Al2O3(0001) (α phase, clean surface), ordered monolayer of the alcohol C4H10O (R-OH → RO* + H*, R = butyl, H* on a surface anion), 3.41 molecules per nm², 2 per cell | BEEF-vdW on rev-vdW-DF2 geometries (remark: not checked against measurements; protons moved, so the layer isn't quite the equation's product; a surface atom has sunk, which raises the work function, and another form may be as low) | grafting energy per molecule from the vapour onto the ungrafted surface (favourable when negative) -1.86 eV